We ran HSE06 ΔSCF on r²SCAN+rVV10 geometries on a C atom (in C3H9OSi; bonded to 3 H and Si; C-Si 1.86 Å; one of 2 alike) of reacted SiMe3(OH) (split into C3H9OSi (on Hf) and H (on O)) on clean (-111)-oriented monoclinic HfO2 surface (coverage 0.76 per nm²) (remark: its lab check passed, but had no case like this; other products may be lower) and found that its C 1s core-level binding energy (CLBE, from the surface's pre-adsorption vacuum level, aligned to one measured peak) is 288.94 eV.
When a C atom (in C2H5N; bonded to 2 H and N, and to Rh of the surface) of the adsorbed product of the step NMe2* → MeN=CH2* + H* (earlier: NMe2 is adsorbed alone) on Rh(111) (clean surface) (coverage 1.01 per nm²) is calculated with RPBE ΔSCF on r²SCAN+rVV10 geometries (remark: its lab check passed, but had no case like this; the product may have lower forms), the C 1s core-level binding energy relative to E_F (calibrated against one experimental peak) is 284.08 eV.
We ran RPBE ΔSCF on r²SCAN+rVV10 geometries on a C atom (in C4H12N2Si; bonded to 3 H and N; one of 4 alike) of reacted SiH2(NMe2)2 (split into C4H12N2Si (on Ir) and 2 × H (on Ir)) on Ir(111) (clean surface) (coverage 0.98 per nm²) (remark: its lab check passed, but had no case like this; other products may be lower; the hole is probably overscreened in this small cell; a charge-transfer final state, so the main line may lie higher) and found that its C 1s core-level binding energy relative to E_F (calibrated against one experimental peak) is 285.73 eV.
We ran HSE06 ΔSCF on r²SCAN+rVV10 geometries on a C atom (in C8H24N4O3Ta; bonded to 2 H, N and O) of the adsorbed product of the step O-Ta(NMe2)4* + O3 → O-Ta(NMe2)3(NMeCH2-OOOH)* (earlier: Ta(NMe2)5 binds at O-H and loses NMe2 as HNMe2) on α-cristobalite SiO2(101) slab with single (Q3) silanols at a coverage of 4.9 nm⁻² (coverage 0.61 per nm²) (remark: its lab check passed, but had no case like this; the product may have lower forms) and found that its C 1s core-level binding energy (CLBE, from the surface's pre-adsorption vacuum level, aligned to one measured peak) is 292.40 eV.
When a C atom (bonded to H, O and C, and to O of the surface) of intact adsorbed MeCHO on OH-terminated m-ZrO2(-111) (4.5 bridging OH nm⁻²) (coverage 0.75 per nm²) is calculated with PBEsol ΔSCF on r²SCAN+rVV10 geometries (remark: its lab check passed, but had no case like this; a bond of the surface opens), the C 1s core-level binding energy (CLBE, from the surface's pre-adsorption vacuum level, aligned to one measured peak) is 292.44 eV.
When a C atom (bonded to O and 2 C) of intact adsorbed hexafluoroacetylacetone (enol) on hydroxylated (0001) slab of wurtzite ZnO (bridging OH: 5.6 nm⁻²) (coverage 0.92 per nm²) is calculated with r²SCAN ΔSCF on r²SCAN+rVV10 geometries (remark: its lab check passed, but had no case like this; the slab has an unscreened polarization field; the slab's own field lowers the top's lines by roughly 0.2 eV against the substrate's; a bond of the surface opens), the C 1s core-level binding energy (CLBE, from the surface's pre-adsorption vacuum level, aligned to one measured peak) is 289.75 eV.
When a C atom (bonded to 3 H and C; one of 2 alike) of intact adsorbed iPrOH on clean (101) face of TiO2 in the anatase structure (coverage 0.86 per nm²) is calculated with HSE06 ΔSCF on r²SCAN+rVV10 geometries, the C 1s core-level binding energy (CLBE, from the surface's pre-adsorption vacuum level, aligned to one measured peak) is 290.36 eV.
When a C atom (in C2H5; bonded to 3 H and C, and to Co of the surface) of the adsorbed product of the step ZnEt* → Zn* + Et* (earlier: ZnEt2 dissociates at its bond to Et) on bare Co(0001) (coverage 1.19 per nm²) is calculated with PBEsol ΔSCF on r²SCAN+rVV10 geometries (remark: its lab check passed, but had no case like this; the product may have lower forms), the C 1s core-level binding energy relative to E_F (calibrated against one experimental peak) is 284.76 eV.
When a C atom (in C2H2; bonded to H and C, and to Si of the surface) of reacted C2H2 (turned into C2H2Cl (with Cl from the slab, on Si)) on Cl–Si(100)(2×1) with one Si–Cl bond per dimer atom (coverage 0.85 per nm²) is calculated with HSE06 ΔSCF on r²SCAN+rVV10 geometries (remark: other products may be lower), the C 1s core-level binding energy (CLBE, from the surface's pre-adsorption vacuum level, aligned to one measured peak) is 289.24 eV.
We ran RPBE ΔSCF on r²SCAN+rVV10 geometries on a C atom (bonded to 2 H, N and C; one of 2 alike) of intact adsorbed SiH3(NEt2) on Ru(0001) with 1 ML of H in fcc sites (coverage 0.99 per nm²) (remark: its lab check passed, but had no case like this) and found that its C 1s core-level binding energy relative to E_F (calibrated against one experimental peak) is 285.56 eV.
When a C atom (bonded to 3 H and C; one of 2 alike) of intact adsorbed AlMe2(OiPr) on β-Si3N4 (0001) facet functionalized with OH at 6.0/nm² and NH at 6.0/nm² (coverage 0.67 per nm²) is calculated with HSE06 ΔSCF on r²SCAN+rVV10 geometries (remark: its lab check passed, but had no case like this; the surface is metastable, as it has a lower form), the C 1s core-level binding energy (CLBE, from the surface's pre-adsorption vacuum level, aligned to one measured peak) is 289.98 eV.
When a C atom (bonded to 3 H and O; one of 4 alike) of intact adsorbed Ti(OMe)4 on bare alpha-Al2O3 (0001) (coverage 0.73 per nm²) is calculated with PBEsol ΔSCF on r²SCAN+rVV10 geometries (remark: its lab check passed, but had no case like this), the C 1s core-level binding energy (CLBE, from the surface's pre-adsorption vacuum level, aligned to one measured peak) is 291.66 eV.
When a C atom (in C8H10O2Ru; bonded to O and Ru, and to Pt of the surface; one of 2 alike) of the adsorbed product of the step Ru(dmbd)(CO)3 → Ru(dmbd)(CO)2* + CO* (dmbd = 2,3-dimethylbutadiene) on Pt(111) surface with a 1/4 ML (2×2) oxygen overlayer in fcc hollow sites (coverage 0.94 per nm²) is calculated with PBEsol ΔSCF on r²SCAN+rVV10 geometries (remark: its lab check passed, but had no case like this; the program warned about the relaxation's electronic state; the product may have lower forms), the C 1s core-level binding energy relative to E_F (calibrated against one experimental peak) is 285.72 eV.
When a C atom (in C8H25N4Zr; bonded to 3 H and N; one of 8 alike) of reacted Zr(NMe2)4 (turned into C8H25N4Zr (with H from the slab, on O)) on Si0.5Ge0.5(100) surface with OH bound to the Si atom and H to the Ge atom of each dimer, on alternating sides of the row (coverage 0.82 per nm²) is calculated with HSE06 ΔSCF on r²SCAN+rVV10 geometries (remark: its lab check passed, but had no case like this; one random arrangement of the alloy; other products may be lower), the C 1s core-level binding energy (CLBE, from the surface's pre-adsorption vacuum level, aligned to one measured peak) is 290.37 eV.
When a C atom (bonded to 3 H and C; one of 4 alike) of intact adsorbed SiH3(NiPr2) on bare Ge(100), with buckled dimers (p(2×2)) (coverage 0.78 per nm²) is calculated with PBEsol ΔSCF on r²SCAN+rVV10 geometries (remark: its lab check passed, but had no case like this), the C 1s core-level binding energy (CLBE, from the surface's pre-adsorption vacuum level, aligned to one measured peak) is 290.06 eV.
When a C atom (in C5HF6O2; bonded to 3 F and C; one of 2 alike) of reacted hexafluoroacetylacetone (enol) (split into C5HF6O2 (on Y) and H (on O)) on hydroxylated bixbyite Y2O3(111) surface with 3.1 bridging OH groups per nm² (coverage 0.52 per nm²) is calculated with r²SCAN ΔSCF on r²SCAN+rVV10 geometries (remark: its lab check passed, but had no case like this; other products may be lower; less sure, as electrons probably drifted into a level that the hole pulls down), the C 1s core-level binding energy (CLBE, from the surface's pre-adsorption vacuum level, aligned to one measured peak) is 296.90 eV.
We ran HSE06 ΔSCF on r²SCAN+rVV10 geometries on a C atom (bonded to 3 H and N; one of 8 alike) of intact adsorbed Zr(NMe2)4 on bare MgO (100) substrate (coverage 0.71 per nm²) (remark: its lab check passed, but had no case like this) and found that its C 1s core-level binding energy (CLBE, from the surface's pre-adsorption vacuum level, aligned to one measured peak) is 290.07 eV.
When a C atom (in C5H5; bonded to H and 2 C, and to 2 W of the surface) of the adsorbed product of the step CoCp2 → Co(C5H5)* + C5H5* on bare W(110) (coverage 0.88 per nm²) is calculated with PBEsol ΔSCF on r²SCAN+rVV10 geometries (remark: its lab check passed, but had no case like this; the product may have lower forms), the C 1s core-level binding energy relative to E_F (calibrated against one experimental peak) is 284.41 eV.
We ran PBEsol ΔSCF on r²SCAN+rVV10 geometries on a C atom (in C5O5W; bonded to O and W, and to Cu of the surface; one of 4 alike) of reacted W(CO)6 (split into C5O5W (on Cu) and CO (on Cu)) on bare Cu(100) (coverage 0.99 per nm²) (remark: its lab check passed, but had no case like this; other products may be lower) and found that its C 1s core-level binding energy relative to E_F (calibrated against one experimental peak) is 286.03 eV.
We ran r²SCAN ΔSCF on r²SCAN+rVV10 geometries on a C atom (in C6H18N3Ta; bonded to 3 H and N; one of 6 alike) of the adsorbed product of the step O-H* + O-Ta(NMe2)4* → (O)2Ta(NMe2)3* + HNMe2 (earlier: Ta(NMe2)5 binds at O-H and loses NMe2 as HNMe2) on InGaZnO4 (amorphous, 6.9 surface OH per nm²) (coverage 0.86 per nm²) (remark: its lab check passed, but had no case like this; one small patch, and a learned potential made the glass; the surface is metastable, as it has a lower form; the product may have lower forms) and found that its C 1s core-level binding energy (CLBE, from the surface's pre-adsorption vacuum level, aligned to one measured peak) is 291.03 eV.
When a C atom (bonded to 2 O and C, and to O and La of the surface) of intact adsorbed acetic acid on bare hexagonal La2O3(0001) (coverage 0.83 per nm²) is calculated with PBEsol ΔSCF on r²SCAN+rVV10 geometries (remark: its lab check passed, but had no case like this; at best metastable, as a reacted form is lower; a little less sure, as it converged slowly), the C 1s core-level binding energy (CLBE, from the surface's pre-adsorption vacuum level, aligned to one measured peak) is 293.12 eV.
When a C atom (bonded to 3 F and C; one of 2 alike) of intact adsorbed hexafluoroacetylacetone (enol) on bare Cu2O (111) substrate (coverage 0.81 per nm²) is calculated with PBEsol ΔSCF on r²SCAN+rVV10 geometries (remark: its lab check passed, but had no case like this; another termination may be more stable; the surface is metastable, as it has a lower form; includes a rearrangement of the slab; at best metastable, as a reacted form is lower; less sure, as electrons probably drifted into a level that the hole pulls down), the C 1s core-level binding energy (CLBE, from the surface's pre-adsorption vacuum level, aligned to one measured peak) is 296.65 eV.
We ran r²SCAN ΔSCF on r²SCAN+rVV10 geometries on a C atom (bonded to O and Ni, and to Ni of the surface; one of 2 alike) of intact adsorbed Ni(CO)4 on bare NiSi(010), in the setting Pnma, whose b is the shortest axis (coverage 0.89 per nm²) (remark: its lab check passed, but had no case like this; the thin slab distorts; the surface is metastable, as it has a lower form; partly dissociated, with a bond stretched by over 18%; at best metastable, as a reacted form is lower) and found that its C 1s core-level binding energy relative to E_F (calibrated against one experimental peak) is 286.03 eV.
When a C atom (in C5H16NSi, which has no bond to the surface; bonded to 3 H and N; one of 2 alike) of reacted SiMe3(NMe2) (turned into C5H16NSi (with H from the slab, with no bond to the surface)) on GaN(0001), with OH on three in four of the top Ga atoms and H2O on the rest (coverage 0.95 per nm²) is calculated with PBEsol ΔSCF on r²SCAN+rVV10 geometries (remark: its lab check passed, but had no case like this; the slab has an unscreened polarization field; the surface is metastable, as it has a lower form; the slab's own field lowers the top's lines by roughly 0.2 eV against the substrate's; other products may be lower), the C 1s core-level binding energy (CLBE, from the surface's pre-adsorption vacuum level, aligned to one measured peak) is 291.51 eV.